DFT results

tetragonal Mo5Si3 in I4/mcm, V substituting for Mo (6-fold site), 5% V; PBEsol; density of states within about 0.4 eV of the Fermi level: 0.644 states/eV per atom
IrGe4 in C2/c; optB86b-vdW; density of states within about 0.4 eV of the Fermi level: 0.317 states/eV per atom
SrAu2AgZn2 in P-3m1, neutral Sr vacancy (V_Sr), 36-atom simulation cell; r2SCAN (remark: doubtful); density of states within about 0.4 eV of the Fermi level: 0.362 states/eV per atom
VCoSi in P-62m, neutral Si vacancy (Vac_Si) (next to 3 Co and 6 V), 27-atom simulation cell; HSE06; density of states within about 0.4 eV of the Fermi level: 0.334 states/eV per atom; spin polarisation near the Fermi level: 4.64 %; net spin moment of the cell: 23.76 μB; largest spin moment on one atom: 1.521 μB
TiPo in P63/mmc, Hf-on-Ti substitution (Hf_Ti), dopant: Hf, 25%; PBEsol+SOC; density of states within about 0.4 eV of the Fermi level: 0.745 states/eV per atom
Hf2Ti6C5 in Cm, Ta substituting for Hf (4-fold site), 1 in 4; r2SCAN; density of states within about 0.4 eV of the Fermi level: 0.441 states/eV per atom
YZrMo4 in F-43m; LDA; density of states within about 0.4 eV of the Fermi level: 0.906 states/eV per atom
Ca3PdGa3Ge2 in P31m, Al-on-Ge substitution (Al_Ge), substitution level 1/6; r²SCAN+SOC; density of states within about 0.4 eV of the Fermi level: 0.359 states/eV per atom
LaY2AlC in P2/m; HSE06; density of states within about 0.4 eV of the Fermi level: 0.309 states/eV per atom
WTiSi2C4 in P3m1, Sn-on-Si substitution (Sn_Si) (site 2 of 2), dopant: Sn, 25%; LDA+SOC; density of states within about 0.4 eV of the Fermi level: 0.289 states/eV per atom
HfNbMnCo in F-43m, neutral Mn on the Co site (Mn_Co), 32-atom simulation cell; TM; density of states within about 0.4 eV of the Fermi level: 0.558 states/eV per atom; spin polarisation near the Fermi level: 43.93 %; net spin moment of the cell: 6.971 μB; largest spin moment on one atom: 1.263 μB
BaTi4O6 in P4/mmm, neutral O vacancy (6-fold site), 33-atom cell; HSE06; density of states within about 0.4 eV of the Fermi level: 0.320 states/eV per atom